| formula | case | method | remark | log10 of the uptake selectivity for Ru(0001) over ZrO2 (ratio of rates) at 150 °C | log10 of the uptake selectivity for Ru(0001) over ZrO2 (ratio of rates) at 250 °C | log10 of the uptake selectivity for Ru(0001) over ZrO2 (ratio of rates) at 350 °C |
|---|---|---|---|---|---|---|
| Ru(0001) (bare) versus the hydroxylated monoclinic ZrO2(-111) surface (4.5 bridging OH groups per nm²) | initial uptake of dicarbonyl(cyclopentadienyl)(ethyl)ruthenium with no inhibitor, P_prec = 10 Pa | transition-state theory on optB88-vdW//r2SCAN+rVV10 (no better than guessing on published processes) | r2SCAN+rVV10 missed its lab check on sticking probabilities; first steps on ideal surfaces, not a film's selectivity; this approach missed its lab check on selectivity; uptake on Ru(0001) may be too high | 11.4 | 9.3 | 7.9 |